First-principles data

We ran rev-vdW-DF2 on the band of the bend of OH bonded to Si (one mode per cell) at the reacting site after the step O-H* + MoO2Cl2 → O-MoO2Cl* + HCl on Si(100)-(2×1), with one OH and one H on each dimer, and every OH on the same side of the row (1.2 nm² cell) (remark: the product may have lower forms) and found that its harmonic frequency is 845 1/cm.
We ran rev-vdW-DF2 on the band of the antisymmetric N-C stretch of CH3 bonded to N (mixed with the skeletal bend at Si bonded to C, two N and O; rock of CH3 bonded to N; one mode per cell) at the reacting site after the step O-H* + SiMe2(NMe2)2 → O-SiMe(NMe2)2* + CH4 on SiO2 (amorphous, surface OH: 4.1 nm⁻²) (cell area 1.5 nm²) (remark: such values missed their lab check in r2SCAN+rVV10; one small patch, and a learned potential made the glass; the product may have lower forms) and found that its harmonic frequency is 1173 1/cm.